Relaxed structures from a DFT study of W(CO)6 adsorbed on fluorinated rutile SnO2(110), with 4.7 terminal F and 4.7 bridging F per nm²

They can include metastable forms and reference structures, such as a clean host or a free molecule. Learned potentials proposed many of the starting structures, and made any amorphous part.

A slab (C6F24O90Sn48W), relaxed in r2SCAN+rVV10 with the first 78 atoms held:
169
Lattice="11.7086 0 0 4.0184 10.9974 0 0 0 35" pbc="T T F"
F 2.622 1.834 5.001
F 5.241 3.667 5.001
F 7.865 5.499 5.001
F 10.487 7.33 5.001
F 13.108 9.16 5.001
F 4.019 10.996 5
F 7.162 0.92 5.77
F 9.783 2.751 5.77
F 12.404 4.586 5.769
F 3.317 6.419 5.77
F 5.939 8.251 5.77
F 8.559 10.085 5.769
Sn 11.705 0.003 6.897
Sn 2.618 1.837 6.897
Sn 5.239 3.67 6.898
Sn 7.86 5.502 6.898
Sn 10.481 7.336 6.897
Sn 13.102 9.168 6.897
O 9.626 0.186 7.003
O 4.697 1.655 7.011
O 12.247 2.019 7.004
O 7.318 3.487 7.01
O 3.159 3.853 7.006
O 9.939 5.321 7.011
O 5.781 5.686 7.006
O 12.559 7.154 7.012
O 8.402 7.519 7.005
O 3.473 8.987 7.01
O 11.023 9.352 7.005
O 6.094 10.82 7.011
Sn 5.851 0.004 7.1
Sn 8.472 1.837 7.101
Sn 11.093 3.67 7.098
Sn 13.714 5.503 7.1
Sn 4.627 7.336 7.1
Sn 7.248 9.169 7.099
O 7.161 0.921 8.353
O 9.782 2.755 8.352
O 12.402 4.587 8.352
O 3.316 6.42 8.352
O 5.937 8.254 8.352
O 8.558 10.087 8.352
O 11.704 0.006 8.982
O 2.617 1.838 8.983
O 5.239 3.671 8.984
O 7.86 5.503 8.984
O 10.481 7.336 8.983
O 13.102 9.17 8.983
Sn 1.308 0.92 10.277
Sn 3.929 2.753 10.277
Sn 6.55 4.586 10.278
Sn 9.171 6.419 10.278
Sn 11.792 8.252 10.277
Sn 14.413 10.085 10.277
O 9.217 0.771 10.363
Sn 7.162 0.921 10.416
O 5.106 1.071 10.364
O 11.839 2.604 10.364
Sn 9.783 2.753 10.415
O 7.727 2.903 10.363
O 2.751 4.437 10.364
Sn 12.404 4.586 10.414
O 10.348 4.736 10.364
O 5.373 6.27 10.362
Sn 3.317 6.42 10.415
O 12.969 6.569 10.362
O 7.994 8.103 10.363
Sn 5.938 8.252 10.415
O 3.882 8.402 10.363
O 10.614 9.936 10.362
Sn 8.559 10.085 10.415
O 6.503 10.235 10.362
O 11.706 0.004 11.594
O 2.618 1.837 11.595
O 5.239 3.671 11.595
O 7.86 5.504 11.595
O 10.482 7.336 11.595
O 13.102 9.169 11.594
O 7.163 0.922 12.458
O 9.783 2.754 12.458
O 12.403 4.586 12.457
O 3.317 6.42 12.457
O 5.937 8.252 12.457
O 8.558 10.085 12.457
Sn 11.705 0.005 13.626
Sn 2.619 1.838 13.631
Sn 5.238 3.67 13.631
Sn 7.86 5.503 13.627
Sn 10.483 7.337 13.631
Sn 13.101 9.168 13.631
O 9.649 0.153 13.693
O 4.675 1.687 13.69
O 12.272 1.987 13.695
O 7.294 3.521 13.694
O 3.183 3.82 13.691
O 9.916 5.355 13.696
O 5.804 5.652 13.695
O 12.538 7.187 13.691
O 8.426 7.486 13.694
O 3.449 9.02 13.695
O 11.046 9.319 13.689
O 6.072 10.853 13.694
Sn 5.852 0.005 13.768
Sn 8.472 1.837 13.773
Sn 11.094 3.67 13.773
Sn 13.714 5.503 13.771
Sn 4.627 7.336 13.774
Sn 7.248 9.169 13.77
O 7.159 0.919 15.074
O 9.781 2.753 15.073
O 12.405 4.587 15.073
O 3.316 6.419 15.073
O 5.94 8.254 15.071
O 8.562 10.087 15.071
O 11.705 0.006 15.693
O 2.627 1.838 15.701
O 5.237 3.662 15.701
O 7.86 5.503 15.693
O 10.484 7.345 15.7
O 13.093 9.171 15.7
Sn 1.306 0.923 16.938
Sn 6.549 4.589 16.939
Sn 9.171 6.418 16.937
Sn 14.415 10.085 16.937
Sn 3.928 2.755 16.963
Sn 11.793 8.252 16.963
O 3.863 8.436 17.049
O 9.238 0.737 17.06
O 5.083 1.101 17.081
O 11.858 2.572 17.052
O 7.701 2.934 17.061
O 2.774 4.405 17.061
O 10.324 4.766 17.05
O 5.397 6.241 17.051
O 12.946 6.602 17.06
O 8.019 8.072 17.056
O 10.636 9.904 17.08
Sn 8.556 10.084 17.147
O 6.483 10.27 17.056
Sn 7.164 0.922 17.154
Sn 9.783 2.754 17.154
Sn 12.403 4.586 17.154
Sn 3.317 6.421 17.154
Sn 5.938 8.253 17.153
F 11.706 0.005 18.275
F 2.596 1.838 18.28
F 5.245 3.693 18.279
F 7.86 5.505 18.276
F 10.473 7.316 18.279
F 13.127 9.168 18.277
F 7.162 0.919 19.069
F 9.77 2.747 19.058
F 12.396 4.582 19.056
F 3.325 6.427 19.056
F 5.954 8.266 19.056
F 8.548 10.075 19.063
O 4.532 1.919 20.291
O 11.231 9.09 20.28
C 4.956 1.171 21.039
C 10.676 9.743 21.032
O 7.11 9.042 21.957
C 8.028 9.688 22.143
W 9.699 10.862 22.446
C 7.36 1.045 22.611
O 8.29 1.699 22.679
C 4.703 0.958 23.88
C 10.403 9.567 23.871
O 4.158 1.563 24.679
O 10.794 8.846 24.665

A slab (C6F24O90Sn48W), relaxed in r2SCAN+rVV10 with the first 78 atoms held:
169
Lattice="11.7086 0 0 4.0184 10.9974 0 0 0 35" pbc="T T F"
F 2.622 1.834 5.001
F 5.241 3.667 5.001
F 7.865 5.499 5.001
F 10.487 7.33 5.001
F 13.108 9.16 5.001
F 4.019 10.996 5
F 7.162 0.92 5.77
F 9.783 2.751 5.77
F 12.404 4.586 5.769
F 3.317 6.419 5.77
F 5.939 8.251 5.77
F 8.559 10.085 5.769
Sn 11.705 0.003 6.897
Sn 2.618 1.837 6.897
Sn 5.239 3.67 6.898
Sn 7.86 5.502 6.898
Sn 10.481 7.336 6.897
Sn 13.102 9.168 6.897
O 9.626 0.186 7.003
O 4.697 1.655 7.011
O 12.247 2.019 7.004
O 7.318 3.487 7.01
O 3.159 3.853 7.006
O 9.939 5.321 7.011
O 5.781 5.686 7.006
O 12.559 7.154 7.012
O 8.402 7.519 7.005
O 3.473 8.987 7.01
O 11.023 9.352 7.005
O 6.094 10.82 7.011
Sn 5.851 0.004 7.1
Sn 8.472 1.837 7.101
Sn 11.093 3.67 7.098
Sn 13.714 5.503 7.1
Sn 4.627 7.336 7.1
Sn 7.248 9.169 7.099
O 7.161 0.921 8.353
O 9.782 2.755 8.352
O 12.402 4.587 8.352
O 3.316 6.42 8.352
O 5.937 8.254 8.352
O 8.558 10.087 8.352
O 11.704 0.006 8.982
O 2.617 1.838 8.983
O 5.239 3.671 8.984
O 7.86 5.503 8.984
O 10.481 7.336 8.983
O 13.102 9.17 8.983
Sn 1.308 0.92 10.277
Sn 3.929 2.753 10.277
Sn 6.55 4.586 10.278
Sn 9.171 6.419 10.278
Sn 11.792 8.252 10.277
Sn 14.413 10.085 10.277
O 9.217 0.771 10.363
Sn 7.162 0.921 10.416
O 5.106 1.071 10.364
O 11.839 2.604 10.364
Sn 9.783 2.753 10.415
O 7.727 2.903 10.363
O 2.751 4.437 10.364
Sn 12.404 4.586 10.414
O 10.348 4.736 10.364
O 5.373 6.27 10.362
Sn 3.317 6.42 10.415
O 12.969 6.569 10.362
O 7.994 8.103 10.363
Sn 5.938 8.252 10.415
O 3.882 8.402 10.363
O 10.614 9.936 10.362
Sn 8.559 10.085 10.415
O 6.503 10.235 10.362
O 11.706 0.004 11.594
O 2.618 1.837 11.595
O 5.239 3.671 11.595
O 7.86 5.504 11.595
O 10.482 7.336 11.595
O 13.102 9.169 11.594
O 7.163 0.922 12.456
O 9.784 2.755 12.458
O 12.403 4.588 12.458
O 3.316 6.42 12.459
O 5.936 8.252 12.458
O 8.557 10.084 12.456
Sn 11.705 0.005 13.63
Sn 2.618 1.838 13.631
Sn 5.238 3.67 13.631
Sn 7.86 5.503 13.631
Sn 10.48 7.335 13.629
Sn 13.103 9.169 13.629
O 9.649 0.154 13.691
O 4.674 1.687 13.692
O 12.271 1.986 13.696
O 7.295 3.521 13.695
O 3.183 3.82 13.694
O 9.915 5.353 13.694
O 5.804 5.652 13.696
O 12.537 7.188 13.698
O 8.425 7.486 13.692
O 3.45 9.02 13.694
O 11.047 9.318 13.694
O 6.071 10.853 13.695
Sn 5.851 0.004 13.764
Sn 8.474 1.839 13.77
Sn 11.094 3.671 13.774
Sn 13.714 5.503 13.773
Sn 4.626 7.336 13.775
Sn 7.246 9.168 13.77
O 7.161 0.919 15.066
O 9.782 2.753 15.075
O 12.404 4.586 15.075
O 3.317 6.419 15.075
O 5.939 8.253 15.075
O 8.56 10.086 15.067
O 11.703 0.004 15.701
O 2.62 1.838 15.702
O 5.237 3.668 15.702
O 7.861 5.505 15.702
O 10.475 7.336 15.698
O 13.104 9.175 15.698
Sn 1.306 0.922 16.946
Sn 6.548 4.588 16.946
Sn 11.793 8.25 16.934
Sn 3.928 2.755 16.956
Sn 9.17 6.419 16.954
Sn 14.414 10.085 16.954
O 9.237 0.737 17.063
Sn 7.162 0.922 17.137
O 5.083 1.102 17.061
O 11.859 2.572 17.062
O 7.701 2.934 17.059
O 2.774 4.404 17.063
O 10.323 4.769 17.062
O 5.395 6.239 17.061
O 12.947 6.601 17.051
O 8.02 8.073 17.064
O 3.859 8.436 17.062
O 10.637 9.903 17.06
Sn 8.558 10.085 17.139
O 6.483 10.269 17.06
Sn 9.782 2.754 17.158
Sn 12.404 4.587 17.157
Sn 3.316 6.42 17.157
Sn 5.937 8.253 17.158
F 11.707 0.005 18.287
F 2.613 1.834 18.286
F 5.243 3.674 18.286
F 7.858 5.502 18.287
F 10.491 7.34 18.281
F 13.094 9.161 18.281
F 7.149 0.911 19.049
F 9.764 2.743 19.062
F 12.398 4.593 19.059
F 3.312 6.427 19.059
F 5.953 8.264 19.062
F 8.573 10.095 19.052
O 4.715 1.647 20.513
O 9.22 7.926 20.887
O 13.037 10.61 20.866
C 5.268 0.877 21.141
C 9.577 8.881 21.393
C 12.02 10.6 21.378
W 10.235 10.549 22.42
C 6.875 1.175 23.481
C 8.498 10.479 23.503
C 11.126 9.294 23.772
O 7.245 2.077 24.076
O 7.534 10.434 24.112
O 11.614 8.602 24.538

A slab (C6F24O90Sn48W), relaxed in r2SCAN+rVV10 with the first 78 atoms held:
169
Lattice="11.7086 0 0 4.0184 10.9974 0 0 0 35" pbc="T T F"
F 2.622 1.834 5.001
F 5.241 3.667 5.001
F 7.865 5.499 5.001
F 10.487 7.33 5.001
F 13.108 9.16 5.001
F 4.019 10.996 5
F 7.162 0.92 5.77
F 9.783 2.751 5.77
F 12.404 4.586 5.769
F 3.317 6.419 5.77
F 5.939 8.251 5.77
F 8.559 10.085 5.769
Sn 11.705 0.003 6.897
Sn 2.618 1.837 6.897
Sn 5.239 3.67 6.898
Sn 7.86 5.502 6.898
Sn 10.481 7.336 6.897
Sn 13.102 9.168 6.897
O 9.626 0.186 7.003
O 4.697 1.655 7.011
O 12.247 2.019 7.004
O 7.318 3.487 7.01
O 3.159 3.853 7.006
O 9.939 5.321 7.011
O 5.781 5.686 7.006
O 12.559 7.154 7.012
O 8.402 7.519 7.005
O 3.473 8.987 7.01
O 11.023 9.352 7.005
O 6.094 10.82 7.011
Sn 5.851 0.004 7.1
Sn 8.472 1.837 7.101
Sn 11.093 3.67 7.098
Sn 13.714 5.503 7.1
Sn 4.627 7.336 7.1
Sn 7.248 9.169 7.099
O 7.161 0.921 8.353
O 9.782 2.755 8.352
O 12.402 4.587 8.352
O 3.316 6.42 8.352
O 5.937 8.254 8.352
O 8.558 10.087 8.352
O 11.704 0.006 8.982
O 2.617 1.838 8.983
O 5.239 3.671 8.984
O 7.86 5.503 8.984
O 10.481 7.336 8.983
O 13.102 9.17 8.983
Sn 1.308 0.92 10.277
Sn 3.929 2.753 10.277
Sn 6.55 4.586 10.278
Sn 9.171 6.419 10.278
Sn 11.792 8.252 10.277
Sn 14.413 10.085 10.277
O 9.217 0.771 10.363
Sn 7.162 0.921 10.416
O 5.106 1.071 10.364
O 11.839 2.604 10.364
Sn 9.783 2.753 10.415
O 7.727 2.903 10.363
O 2.751 4.437 10.364
Sn 12.404 4.586 10.414
O 10.348 4.736 10.364
O 5.373 6.27 10.362
Sn 3.317 6.42 10.415
O 12.969 6.569 10.362
O 7.994 8.103 10.363
Sn 5.938 8.252 10.415
O 3.882 8.402 10.363
O 10.614 9.936 10.362
Sn 8.559 10.085 10.415
O 6.503 10.235 10.362
O 11.706 0.004 11.594
O 2.618 1.837 11.595
O 5.239 3.671 11.595
O 7.86 5.504 11.595
O 10.482 7.336 11.595
O 13.102 9.169 11.594
O 7.164 0.922 12.456
O 9.784 2.754 12.458
O 12.404 4.587 12.458
O 3.316 6.42 12.459
O 5.936 8.251 12.457
O 8.558 10.084 12.455
Sn 11.705 0.004 13.63
Sn 2.618 1.837 13.631
Sn 5.239 3.67 13.632
Sn 7.86 5.503 13.632
Sn 10.481 7.335 13.629
Sn 13.104 9.169 13.628
O 9.65 0.154 13.692
O 4.675 1.687 13.692
O 12.271 1.986 13.696
O 7.295 3.52 13.695
O 3.184 3.819 13.694
O 9.916 5.353 13.694
O 5.805 5.652 13.696
O 12.537 7.187 13.697
O 8.425 7.485 13.692
O 3.451 9.019 13.693
O 11.047 9.318 13.694
O 6.071 10.852 13.695
Sn 5.852 0.005 13.763
Sn 8.474 1.838 13.772
Sn 11.094 3.67 13.774
Sn 13.714 5.503 13.774
Sn 4.627 7.335 13.775
Sn 7.246 9.167 13.768
O 7.161 0.919 15.069
O 9.782 2.753 15.076
O 12.404 4.585 15.075
O 3.317 6.418 15.075
O 5.939 8.252 15.075
O 8.56 10.085 15.063
O 11.703 0.004 15.701
O 2.622 1.837 15.701
O 5.238 3.667 15.702
O 7.862 5.503 15.702
O 10.476 7.335 15.698
O 13.105 9.173 15.697
Sn 1.306 0.921 16.945
Sn 6.549 4.587 16.947
Sn 11.794 8.249 16.934
Sn 3.928 2.754 16.956
Sn 9.171 6.418 16.955
Sn 14.414 10.084 16.953
O 9.237 0.735 17.066
Sn 7.162 0.92 17.144
O 5.083 1.101 17.061
O 11.86 2.571 17.061
O 7.702 2.932 17.063
O 2.775 4.403 17.063
O 10.324 4.768 17.063
O 5.396 6.239 17.062
O 12.947 6.6 17.051
O 8.02 8.071 17.062
O 3.86 8.435 17.061
O 10.637 9.902 17.059
Sn 8.558 10.085 17.131
O 6.483 10.268 17.057
Sn 9.783 2.753 17.159
Sn 12.404 4.586 17.157
Sn 3.317 6.419 17.157
Sn 5.938 8.252 17.158
F 11.708 0.004 18.286
F 2.613 1.833 18.285
F 5.243 3.672 18.287
F 7.859 5.501 18.288
F 10.491 7.341 18.283
F 13.097 9.159 18.279
F 8.569 10.091 19.044
F 7.143 0.903 19.056
F 9.769 2.743 19.062
F 12.399 4.593 19.059
F 3.313 6.427 19.059
F 5.956 8.268 19.062
O 4.668 1.605 20.529
O 8.956 7.808 20.79
O 12.838 10.384 20.929
C 5.148 0.781 21.149
C 9.322 8.744 21.325
C 11.812 10.388 21.421
W 10.002 10.366 22.414
C 8.222 10.333 23.428
C 6.669 0.925 23.556
C 10.809 9.043 23.754
O 7.231 10.312 23.994
O 7.054 1.785 24.199
O 11.256 8.319 24.515

A slab (C6F24O90Sn48W), relaxed in r2SCAN+rVV10 with the first 78 atoms held:
169
Lattice="11.7086 0 0 4.0184 10.9974 0 0 0 35" pbc="T T F"
F 2.622 1.834 5.001
F 5.241 3.667 5.001
F 7.865 5.499 5.001
F 10.487 7.33 5.001
F 13.108 9.16 5.001
F 4.019 10.996 5
F 7.162 0.92 5.77
F 9.783 2.751 5.77
F 12.404 4.586 5.769
F 3.317 6.419 5.77
F 5.939 8.251 5.77
F 8.559 10.085 5.769
Sn 11.705 0.003 6.897
Sn 2.618 1.837 6.897
Sn 5.239 3.67 6.898
Sn 7.86 5.502 6.898
Sn 10.481 7.336 6.897
Sn 13.102 9.168 6.897
O 9.626 0.186 7.003
O 4.697 1.655 7.011
O 12.247 2.019 7.004
O 7.318 3.487 7.01
O 3.159 3.853 7.006
O 9.939 5.321 7.011
O 5.781 5.686 7.006
O 12.559 7.154 7.012
O 8.402 7.519 7.005
O 3.473 8.987 7.01
O 11.023 9.352 7.005
O 6.094 10.82 7.011
Sn 5.851 0.004 7.1
Sn 8.472 1.837 7.101
Sn 11.093 3.67 7.098
Sn 13.714 5.503 7.1
Sn 4.627 7.336 7.1
Sn 7.248 9.169 7.099
O 7.161 0.921 8.353
O 9.782 2.755 8.352
O 12.402 4.587 8.352
O 3.316 6.42 8.352
O 5.937 8.254 8.352
O 8.558 10.087 8.352
O 11.704 0.006 8.982
O 2.617 1.838 8.983
O 5.239 3.671 8.984
O 7.86 5.503 8.984
O 10.481 7.336 8.983
O 13.102 9.17 8.983
Sn 1.308 0.92 10.277
Sn 3.929 2.753 10.277
Sn 6.55 4.586 10.278
Sn 9.171 6.419 10.278
Sn 11.792 8.252 10.277
Sn 14.413 10.085 10.277
O 9.217 0.771 10.363
Sn 7.162 0.921 10.416
O 5.106 1.071 10.364
O 11.839 2.604 10.364
Sn 9.783 2.753 10.415
O 7.727 2.903 10.363
O 2.751 4.437 10.364
Sn 12.404 4.586 10.414
O 10.348 4.736 10.364
O 5.373 6.27 10.362
Sn 3.317 6.42 10.415
O 12.969 6.569 10.362
O 7.994 8.103 10.363
Sn 5.938 8.252 10.415
O 3.882 8.402 10.363
O 10.614 9.936 10.362
Sn 8.559 10.085 10.415
O 6.503 10.235 10.362
O 11.706 0.004 11.594
O 2.618 1.837 11.595
O 5.239 3.671 11.595
O 7.86 5.504 11.595
O 10.482 7.336 11.595
O 13.102 9.169 11.594
O 7.164 0.922 12.456
O 9.784 2.754 12.458
O 12.404 4.586 12.458
O 3.317 6.419 12.459
O 5.936 8.251 12.457
O 8.557 10.085 12.455
Sn 11.705 0.004 13.631
Sn 2.617 1.837 13.629
Sn 5.24 3.671 13.629
Sn 7.86 5.503 13.631
Sn 10.482 7.336 13.631
Sn 13.102 9.169 13.631
O 9.649 0.153 13.695
O 4.674 1.688 13.694
O 12.27 1.986 13.694
O 7.295 3.521 13.692
O 3.183 3.819 13.698
O 9.916 5.354 13.696
O 5.805 5.653 13.694
O 12.537 7.187 13.694
O 8.426 7.485 13.695
O 3.449 9.02 13.696
O 11.046 9.319 13.692
O 6.071 10.852 13.692
Sn 5.852 0.005 13.763
Sn 8.474 1.839 13.771
Sn 11.094 3.671 13.774
Sn 13.714 5.503 13.774
Sn 4.626 7.336 13.775
Sn 7.246 9.167 13.768
O 7.16 0.921 15.068
O 9.782 2.753 15.076
O 12.403 4.587 15.075
O 3.316 6.421 15.075
O 5.938 8.254 15.075
O 8.559 10.087 15.063
O 11.707 0.005 15.702
O 2.615 1.832 15.699
O 5.244 3.67 15.698
O 7.859 5.5 15.701
O 10.483 7.339 15.701
O 13.1 9.169 15.702
Sn 3.927 2.756 16.934
Sn 9.171 6.418 16.945
Sn 14.414 10.084 16.947
Sn 1.306 0.921 16.955
Sn 6.549 4.587 16.953
Sn 11.793 8.252 16.956
O 9.237 0.737 17.062
Sn 7.162 0.921 17.143
O 5.082 1.102 17.059
O 11.861 2.57 17.063
O 7.7 2.933 17.065
O 2.773 4.405 17.051
O 10.325 4.767 17.06
O 5.397 6.238 17.061
O 12.946 6.602 17.062
O 8.019 8.072 17.057
O 3.861 8.434 17.062
O 10.637 9.904 17.061
Sn 8.558 10.084 17.132
O 6.483 10.269 17.063
Sn 9.783 2.753 17.158
Sn 12.404 4.587 17.157
Sn 3.316 6.419 17.157
Sn 5.938 8.252 17.157
F 11.703 0.003 18.287
F 2.627 1.844 18.283
F 5.229 3.667 18.28
F 7.862 5.505 18.286
F 10.476 7.332 18.285
F 13.106 9.172 18.286
F 8.569 10.091 19.044
F 7.14 0.908 19.056
F 9.767 2.744 19.062
F 12.407 4.581 19.059
F 3.322 6.413 19.059
F 5.959 8.262 19.062
O 10.979 9.33 20.513
O 2.558 0.248 20.806
O 6.304 2.994 20.94
C 10.374 10.062 21.141
C 3.564 0.259 21.339
C 5.96 2.026 21.43
W 5.327 0.329 22.42
C 8.709 9.662 23.431
C 7.036 0.433 23.543
C 4.375 1.533 23.776
O 8.352 8.737 23.997
O 7.985 0.499 24.174
O 3.856 2.197 24.546

A slab (C6F24O90Sn48W), relaxed in r2SCAN+rVV10 with the first 78 atoms held:
169
Lattice="11.7086 0 0 4.0184 10.9974 0 0 0 35" pbc="T T F"
F 2.622 1.834 5.001
F 5.241 3.667 5.001
F 7.865 5.499 5.001
F 10.487 7.33 5.001
F 13.108 9.16 5.001
F 4.019 10.996 5
F 7.162 0.92 5.77
F 9.783 2.751 5.77
F 12.404 4.586 5.769
F 3.317 6.419 5.77
F 5.939 8.251 5.77
F 8.559 10.085 5.769
Sn 11.705 0.003 6.897
Sn 2.618 1.837 6.897
Sn 5.239 3.67 6.898
Sn 7.86 5.502 6.898
Sn 10.481 7.336 6.897
Sn 13.102 9.168 6.897
O 9.626 0.186 7.003
O 4.697 1.655 7.011
O 12.247 2.019 7.004
O 7.318 3.487 7.01
O 3.159 3.853 7.006
O 9.939 5.321 7.011
O 5.781 5.686 7.006
O 12.559 7.154 7.012
O 8.402 7.519 7.005
O 3.473 8.987 7.01
O 11.023 9.352 7.005
O 6.094 10.82 7.011
Sn 5.851 0.004 7.1
Sn 8.472 1.837 7.101
Sn 11.093 3.67 7.098
Sn 13.714 5.503 7.1
Sn 4.627 7.336 7.1
Sn 7.248 9.169 7.099
O 7.161 0.921 8.353
O 9.782 2.755 8.352
O 12.402 4.587 8.352
O 3.316 6.42 8.352
O 5.937 8.254 8.352
O 8.558 10.087 8.352
O 11.704 0.006 8.982
O 2.617 1.838 8.983
O 5.239 3.671 8.984
O 7.86 5.503 8.984
O 10.481 7.336 8.983
O 13.102 9.17 8.983
Sn 1.308 0.92 10.277
Sn 3.929 2.753 10.277
Sn 6.55 4.586 10.278
Sn 9.171 6.419 10.278
Sn 11.792 8.252 10.277
Sn 14.413 10.085 10.277
O 9.217 0.771 10.363
Sn 7.162 0.921 10.416
O 5.106 1.071 10.364
O 11.839 2.604 10.364
Sn 9.783 2.753 10.415
O 7.727 2.903 10.363
O 2.751 4.437 10.364
Sn 12.404 4.586 10.414
O 10.348 4.736 10.364
O 5.373 6.27 10.362
Sn 3.317 6.42 10.415
O 12.969 6.569 10.362
O 7.994 8.103 10.363
Sn 5.938 8.252 10.415
O 3.882 8.402 10.363
O 10.614 9.936 10.362
Sn 8.559 10.085 10.415
O 6.503 10.235 10.362
O 11.706 0.004 11.594
O 2.618 1.837 11.595
O 5.239 3.671 11.595
O 7.86 5.504 11.595
O 10.482 7.336 11.595
O 13.102 9.169 11.594
O 7.16 0.92 12.471
O 9.771 2.745 12.461
O 12.404 4.587 12.452
O 3.328 6.429 12.461
O 5.939 8.254 12.47
O 8.559 10.086 12.469
Sn 11.705 0.004 13.627
Sn 2.619 1.838 13.627
Sn 5.241 3.671 13.631
Sn 7.858 5.504 13.631
Sn 10.48 7.336 13.627
Sn 13.102 9.171 13.627
O 9.65 0.155 13.718
O 4.673 1.69 13.724
O 12.269 1.988 13.71
O 7.296 3.521 13.72
Sn 11.083 3.663 13.742
O 3.184 3.822 13.71
O 9.915 5.352 13.711
Sn 2.016 5.511 13.742
O 5.804 5.653 13.72
O 12.538 7.186 13.711
O 8.426 7.484 13.723
O 3.45 9.02 13.719
O 11.047 9.317 13.723
O 6.071 10.855 13.723
Sn 5.85 0.004 13.784
Sn 8.468 1.835 13.788
Sn 4.631 7.34 13.787
Sn 7.249 9.17 13.784
O 12.404 4.587 15.038
O 7.163 0.923 15.107
O 9.792 2.761 15.097
O 3.307 6.414 15.097
O 5.936 8.252 15.106
O 8.559 10.086 15.1
O 11.7 0.012 15.714
O 2.61 1.854 15.717
O 5.237 3.68 15.722
O 7.862 5.496 15.722
O 10.489 7.321 15.717
O 13.107 9.164 15.714
Sn 1.313 0.914 16.948
Sn 11.786 8.261 16.948
Sn 3.934 2.748 16.956
Sn 6.55 4.588 16.969
Sn 9.165 6.427 16.956
Sn 14.413 10.086 16.956
O 9.25 0.75 17.125
O 5.084 1.103 17.106
O 11.876 2.587 17.136
O 7.716 2.941 17.133
O 2.754 4.398 17.133
Sn 12.404 4.588 17.052
O 10.345 4.777 17.133
O 5.383 6.234 17.133
O 12.931 6.589 17.136
O 8.015 8.072 17.105
O 3.849 8.426 17.124
O 10.636 9.905 17.102
O 6.481 10.268 17.101
Sn 7.162 0.921 17.184
Sn 9.783 2.755 17.175
Sn 3.316 6.42 17.174
Sn 5.937 8.254 17.184
Sn 8.559 10.086 17.178
F 11.708 0.005 18.304
F 2.603 1.857 18.331
F 5.228 3.673 18.32
F 7.87 5.503 18.32
F 10.496 7.319 18.331
F 13.099 9.171 18.304
F 7.185 0.929 19.098
F 9.91 2.833 19.116
F 12.402 4.589 19.101
F 3.191 6.341 19.115
F 5.914 8.246 19.097
F 8.559 10.086 19.091
O 12.087 1.39 20.715
C 12.152 2.519 20.734
C 12.668 6.662 20.732
O 12.732 7.791 20.714
O 3.817 3.847 20.983
O 9.297 5.333 20.999
C 2.722 4.122 21.06
C 10.393 5.059 21.073
W 12.412 4.59 21.23
C 11.83 3.623 22.888
C 13.011 5.56 22.881
O 11.482 3.141 23.867
O 13.37 6.043 23.856
